Compound  Space group  System  Method  Remark  Surface energy [J/m2]
Hf3Sb  I-4  (110) surface, 15.7 Å film  DFT (PBEsol)  -  1.59
NiCo3SiGe  No. 31  (100)-oriented surface, 7.4 Å thick layer  SOGGA  doubtful: it includes the strain energy of another functional's geometry  2.58
In2Ag4Au3  No. 12  (001)-oriented surface, 8.2 Å thick layer  DFT (PBEsol)  -  1.17
Cu2Pt3  No. 83  (110)-oriented surface, 17.2 Å thick layer  HISS  doubtful: it includes the strain energy of another functional's geometry  1.98
IrRuTaMg  No. 216  (110)-oriented surface, 11.0 Å thick layer  DFT (PBEsol)  -  2.63
TaZrScO6  No. 102  (100)-oriented surface, 7.2 Å thick layer  TM  doubtful: it includes the strain energy of another functional's geometry  1.38
Pd2TiZr  No. 123  (110)-oriented surface, 10.8 Å thick layer  r2SCAN-L  doubtful: it includes the strain energy of another functional's geometry  1.52
Au2Al  I41/amd  (001) surface, 11.4 Å film  DFT (PBEsol)  doubtful  0.67
Zn2Ni4Y2La  No. 12  (010)-oriented surface, 4.1 Å thick layer  hybrid DFT (HSE06)  doubtful: it includes the strain energy of another functional's geometry  1.26
SnSi4C2Ge3  No. 44  (100)-oriented surface, 5.2 Å thick layer  GAM  doubtful: it includes the strain energy of another functional's geometry  0.64
Au2ScYGe2  No. 156  (11-20)-oriented surface, 4.4 Å thick layer  DFT (PBEsol)  -  1.34
ZnLiNaSe2  No. 12  (010)-oriented surface, 8.1 Å thick layer  AM05  doubtful: it includes the strain energy of another functional's geometry  0.48
MgZn3SSe3  Cm  (010) surface, 10.0 Å film  DFT (r2SCAN)  -  0.44
MgNbZn2  P4/mmm  (110) surface, 4.1 Å film  mBEEF  doubtful: it includes the strain energy of another functional's geometry  1.30
BaSe3  No. 63  (001)-oriented surface, 5.8 Å thick layer  DFT-LDA  doubtful: it includes the strain energy of another functional's geometry  0.30
K4HgP2  R-3m  (11-20) surface, 8.4 Å film  WC  doubtful: it includes the strain energy of another functional's geometry  0.40
Al2La8Ge  No. 12  (001)-oriented surface, 13.4 Å thick layer  HISS  doubtful: it includes the strain energy of another functional's geometry  0.88
Zr4Mg5  No. 139  (110)-oriented surface, 13.9 Å thick layer  EAM (force field)  -  1.82
Ga2In3PSb4  No. 160  (11-20)-oriented surface, 8.8 Å thick layer  r2SCAN+D3(BJ)-ATM+SOC  doubtful: it includes the strain energy of another functional's geometry  0.46
NbZnGa  P4/nmm  (100) surface, 7.3 Å film  PET-OMAD-S (machine-learned potential)  -  1.89
NiCu2Sn4  R-3m  (0001) surface, 8.8 Å film  PET-OMat-S (machine-learned potential)  -  0.64
CuNiCo4  No. 156  (11-20)-oriented surface, 3.7 Å thick layer  hybrid DFT (HSE06)  doubtful: it includes the strain energy of another functional's geometry  1.68
RuV8  No. 139  (101)-oriented surface, 5.6 Å thick layer  PET-OMat-S (machine-learned potential)  -  2.77
Ag2Pd3Pt  No. 11  (100)-oriented surface, 7.9 Å thick layer  PET-OMat-S (machine-learned potential)  -  1.41
Cu5RuTi6  No. 35  (010)-oriented surface, 13.1 Å thick layer  r2SCAN+rVV10  -  2.10
CoIrGe4  No. 123  (101)-oriented surface, 10.0 Å thick layer  BLYP  doubtful: it includes the strain energy of another functional's geometry  0.36
Sc2NO  C2/c  (001) surface, 8.9 Å film  r2SCAN+D3(BJ)  -  1.72
NbHfCN  No. 156  (11-20)-oriented surface, 7.8 Å thick layer  PET-MAD-S 1.6 (machine-learned potential)  -  3.15
Zn6Cu5  No. 71  (001)-oriented surface, 11.3 Å thick layer  hybrid DFT (HSE06)  doubtful: it includes the strain energy of another functional's geometry  1.13
BaPd2Au  R-3m  (11-20) surface, 6.9 Å film  HISS  doubtful: it includes the strain energy of another functional's geometry  0.81
Mg2LaPd2  I4/mmm  (100) surface, 6.2 Å film  optB88-vdW  doubtful: it includes the strain energy of another functional's geometry  1.08
Pt2B  No. 70  (010)-oriented surface, 4.3 Å thick layer  hybrid DFT (HSE06)  doubtful: it includes the strain energy of another functional's geometry  1.65